Task: estimate the HISS result for N_O with added H near the a-Al2O3/a-InGaZnO4 interface (0.2 Å into the amorphous InGaZnO4 from interface 1) (remark: one site in one model; the glass itself may hold the carrier; the passivant doesn't stay bonded at the defect; includes a wider rearrangement of the stack; its depth differs with its charge; the same calculation in HSE06 missed its lab check).
Answer: +5/0 trap level above the valence band edge of amorphous InGaZnO4 2.59 eV

Task: estimate the TASK result for nitrogen substituting for oxygen near the interface of amorphous SiO2 on amorphous InGaZnO4 (6.5 Å into the amorphous InGaZnO4 from interface 1) (remark: one site in one model; includes a wider rearrangement of the stack; an unsure charge correction; the same calculation in HSE06 missed its lab check).
Answer: +5/+4 trap level above the valence band edge of amorphous InGaZnO4 1.11 eV and +4/-1 trap level above the valence band edge of amorphous InGaZnO4 1.26 eV

Task: estimate the HISS result for V_Ga decorated with H near the a-HfO2/a-InGaZnO4 interface (1.0 Å into the amorphous InGaZnO4 from interface 1) (remark: one site in one model; a metastable level in HSE06; includes a wider rearrangement of the stack; an unsure charge correction; its depth differs with its charge; the same calculation in HSE06 missed its lab check).
Answer: +2/+1 trap level above the valence band edge of amorphous InGaZnO4 1.12 eV